Computed values

Compound, Space group, Method, Result
BaRhBiSb, "Cmcm, #63", r2SCAN+rVV10, interband ε2 (3 eV) 8.0; interband ε2 (5 eV) 8.0
SrCa2Zn4, "Immm, #71", r2SCAN meta-GGA, mean Bader basin volume (Sr) 20.3 Å³; mean Bader basin volume (Ca) 17.2 Å³; mean Bader basin volume (Zn) 31.4 Å³